Calculated properties

[optB86b-vdW on r2SCAN geometries] NiSi2 (Fm-3m), Co migration by the vacancy mechanism, on Ni's site, paired with a vacancy of Ni (remark: the same calculation in r2SCAN missed its lab check; an upper bound): activation energy of diffusion at a fixed vacancy concentration = 3.62 eV
[r²SCAN] t-HfO2:Sc (P42/nmc) with 12.5% Sc on the cation sublattice and 3.12% charge-compensating V_O on the O sublattice, Hf28Sc4O62 SQS supercell, one configuration, matched to the polar phase's (111) plane at 0% biaxial strain, own lowest-energy orientation (remark: the same calculation in r2SCAN+rVV10 missed its lab check; the tetragonal cell is distorted, and is tetragonal only on average): ΔE relative to the polar Pca2_1 film = 17.0 meV per formula unit
[r2SCAN with semicore states] amorphous Ga-Zn oxide (Ga:Zn = 1:5), Zn atom (bonded to 4 O at 1.90 to 2.03 Å) (the lower in coupling of 2 such), defect-free, quenched sample 4 (remark: such values missed their lab check; a learned potential made the glass; the sign means little, as η is near 1): ⁶⁷Zn quadrupole coupling constant (C_Q) = -21.9 MHz
[HSE06] 4H-SiC (P6_3mc), vacancy-Cl pair (VSi–ClC), charge-state-specific ground-state geometry (remark: not checked against measurements): acceptor ionization energy (0/−) = 1.94 eV, rate of change with pressure of E_T − E_V for the (0/-1) level = 1 meV/GPa, pressure coefficient of E_C − ε(0/-1) = 2 meV/GPa
[HSE06 on r2SCAN+rVV10 geometries] a bilayer of α-In2Se3-type Al2Te3 (fourfold side down) in AbBcA CbBaC stacking, sites lettered from the bottom, anions in capitals (remark: not checked against measurements; rough, as the gap is nearly or fully closed): valence band edge position E_V relative to E_vac above the slab (at 0.26 of the path from Γ to M) = -6.032 eV, layer 1 contribution to the VBM (layers counted from the bottom) = 0.00 %, layer 2 contribution to the VBM (layers counted from the bottom) = 100 %, CBM at M vs. vacuum (top surface) = -5.975 eV, contribution of layer 1 from the bottom to the conduction band minimum = 98 %, contribution of layer 2 from the bottom to the conduction band minimum = 2 %
[r²SCAN] silicon-doped InSb (F-43m) with a dopant concentration of 2.3×10²⁰ atoms/cm³ (1.56% of the indium replaced), periodically arranged neutral impurities, cell dimensions from r2SCAN+rVV10 for the undoped crystal, no spin-orbit interaction (remark: the same calculation in HSE06 missed its lab check): calculated band gap change of the undoped host at the same electron concentration in a jellium background = -0.001 eV
[r2SCAN+rVV10] 4-atom bismuth cluster supported on the bare (10-10) surface of wurtzite ZnO, adsorption only, no surface reaction (remark: this method missed its lab check): E(heaped or upright) − E(flat-lying) = 0.15 eV
[rev-vdW-DF2] Co(CH2CHCH)(CO)3 adsorbed on Co/Si-terminated CoSi2(110) (remark: this method missed its lab check): formation energy relative to Co(s), CH4(g), H2O(g) and H2(g) = 7.25 eV
[CCSD(T)//ωB97X-D3(BJ)] the gas-phase dissociative electron attachment e⁻ + (SiCl3)2O → SiCl3OSiCl2 + Cl⁻, parent molecule: hexachlorodisiloxane (remark: not checked against measurements): thermochemical onset at 0 K = 1.30 eV
[harmonic transition-state theory on RPBE//rev-vdW-DF2] reaction Ru(CH2CHCH2)2(cod)* → Ru(CH2CHCH2)(cod)* + CH2CHCH2* on Ru(0001) precovered with 10.1 H per nm², 1.59 nm² cell, cod: 1,5-cyclooctadiene (remark: the search may have missed a lower arrangement of the layer; may be too fast, as any rise to the separated fragments isn't counted; the reactant is unbound in this method, so this means little): log₁₀ of the forward rate constant k_f (s⁻¹) at 200 °C = 7.4, log₁₀ of the forward rate constant k_f (s⁻¹) at 300 °C = 8.3, log₁₀ of the forward rate constant k_f (s⁻¹) at 400 °C = 9.0
[RPBE on r2SCAN+rVV10 geometries] single Sc atom on freestanding InSe monolayer with one Se vacancy in the top Se layer (remark: the same calculation in r2SCAN+rVV10 missed its lab check; a lower state that displaces an atom of the sheet isn't counted): E_ads at the most favorable site, referenced to the isolated atom, positive for binding = 3.00 eV, energy relative to an adatom on the pristine sheet at its deepest site = -0.26 eV
[PBEsol] O adatom on Rh(111): shortest distance to an Rh atom at the most stable adsorption site = 1.98 Å, vertical adatom height in the most favourable adsorption site, referenced to the clean surface's outermost atom = 1.30 Å, Bader charge q in the most favorable site = -0.73 e, abs(m_s) of the adatom from Hirshfeld partitioning, lowest-energy adsorption site = 0.00 μB, E_hcp − E_fcc = 0.096 eV
[ωB97M-V/SMD//B3LYP-D4] NH4⁺-assisted Si–N cleavage by aqueous HF2⁻ in the Si(CH3)(OH)2-NHSiH3 model of SiCN, 3 extra explicit H2O, [preassociated etchant] = 1 M, associative mechanism (remark: this method missed its lab check; ωB97M-V's Si-N barriers are far below those from measured etch rates): gas-phase electronic contribution to the activation free energy at 25 °C = -1.9 kJ/mol, implicit solvation contribution to the free energy barrier at 25 °C = -4.4 kJ/mol, zero-point component ΔE_ZPE of the Gibbs activation energy at 25 °C = 8.7 kJ/mol, ΔH_therm contribution to ΔG‡(25 °C) = -3.6 kJ/mol, −TΔS‡ at 25 °C = 62.4 kJ/mol
[RPBE] cubic TaC (Fm-3m), [110] tensile deformation with full transverse and shear relaxation (remark: not checked against measurements; in r2SCAN an instability sets in before the peak): critical engineering strain ε_c at peak tensile stress = 35 %
[r²SCAN] sapphire (Al2O3), Ag incorporated on the Al sublattice (AgAl), total magnetization (μB): 2 for q = 0, 1 for q = -1 (remark: such barriers missed their lab check, and real ones can be far lower): classical barrier to hole trapping by the defect in charge state -1, from configuration-coordinate curves = 0.55 eV, hole capture barrier from Marcus theory (initial charge state -1) = 0.40 eV
[LAK on r2SCAN geometries] a-InGaO (In:Ga = 2:1), Ga atom (bonded to 5 O; 3.99 Å from the defect) at an O vacancy (charge 0; the missing O was bonded to 3 In and 1 Ga; nearest metals In at 2.0 Å, In at 2.1 Å, In at 2.1 Å, Ga at 2.3 Å and Ga at 4.0 Å) (remark: such values missed their lab check; a learned potential made the glass; it may ionize in a larger cell): ⁷¹Ga quadrupole coupling C_Q (eQV_zz/h) = -12.2 MHz
[r²SCAN] one helium atom introduced into the amorphous WN structure, ensemble average over cells, no zero-point contribution (remark: not checked against measurements; a learned potential made the glass): dissolution energy at the most stable site per atom, from He gas = 0.76 eV
[r²SCAN] amorphous Ga-Zn oxide (Ga:Zn = 2:1), Ga atom (bonded to 4 O; 3.31 Å from the defect) at an O vacancy holding one H (charge +1; as H on metal; the missing O was bonded to 2 Ga and 2 Zn; nearest metals Ga at 1.7 Å, Ga at 2.2 Å, Zn at 2.5 Å, Zn at 2.5 Å and Zn at 2.9 Å) (remark: not checked against measurements; a learned potential made the glass; without the cell's charged background, about 0.2 eV higher per unit of positive charge; with the core hole its sign may differ): initial-state ΔBE(Ga 1s) vs. the Ga mean in the defect-free film = -0.09 eV, initial-state contribution to the Ga 1s binding energy shift, referenced to the same atom with no defect present = 0.29 eV
[r²SCAN] Al,Ta-codoped polar orthorhombic HfO2 (Pca2₁) with 6.25% Al and 6.25% Ta on the cation sites, (001)-oriented film at 0% epitaxial strain, biaxial, one Hf28Al2Ta2O64 special quasirandom structure, uniform switching in which polar layers become spacers and vice versa (remark: the same calculation in r2SCAN+rVV10 missed its lab check; real films switch at far lower fields): ideal coercive field from the steepest point of the switching energy profile, forward = 21.8 MV/cm, intrinsic coercive field for backward switching, from the steepest slope of the energy path = 19.4 MV/cm
[r2SCAN+rVV10] AlN(10-10) with all Al on-top sites singly occupied by NH2 and all N on-top sites by H, band of the antisymmetric Hf-N stretch of NH2 bonded to Hf (2 modes per cell) at the reacting site before the step N-H* + N-Hf(NH2)3* → (N)2Hf(NH2)2* + NH3 (earlier: HfCl4 binds at N-H and loses Cl as HCl, then NH3 replaces the grafted group's Cl with NH2, releasing HCl (three times)), cell area 0.9 nm² (remark: not checked against measurements; less sure, as it couples to atoms that were held): per-cell infrared absorption intensity for light polarized normal to the surface = 9.8 km/mol
[DD-PBE0 on HSE06 geometries] Ge, substitutional Pt dopant (PtGe), at the measured lattice, charge +1, spin 1/2, about C3v symmetry, nucleus: Ge with 4 Ge at 2.45 Å, 8.05 Å from the atom with the most spin, mean of 3 alike (remark: sensitive to the k-mesh; rough, as it's sensitive to the k-mesh; the isotropic part lacks core polarization): a_iso(⁷³Ge) = -7.69 MHz, ⁷³Ge dipolar hyperfine constant T (A∥ = a_iso + 2T) = -0.26 MHz
[HSE06 on r2SCAN geometries] amorphous In-Ga-Zn oxide (In:Ga:Zn = 2:1:2), Zn atom (bonded to 4 O; 2.39 Å from the defect) at interstitial H (charge +1; as a hydroxyl; nearest metals Zn at 2.4 Å, Zn at 2.4 Å, In at 2.5 Å, In at 2.6 Å and Ga at 2.7 Å) (remark: such values missed their lab check; a learned potential made the glass): ⁶⁷Zn quadrupole coupling constant (C_Q) = -17.4 MHz
[HSE06] V_C near the interface of SiO2 on the polar faces of 4H-SiC, model 3, interface 1: SiO2 on Si-face 4H-SiC(0001), depth in SiC: 6.4 Å, nearest neighbors of site: 4 Si (remark: one site in one model; this method missed its lab check): isotropic part of the 29Si hyperfine tensor at the atom with the largest spin, charge state +1 = -157.5 MHz
[r2SCAN+rVV10] single-layer AgGaP2S6 with the CuInP2S6 structure, undistorted form, lattice and atoms fully relaxed (remark: not checked against measurements; it has no polar well): E − E_polar = 0.0 meV per 10-atom cell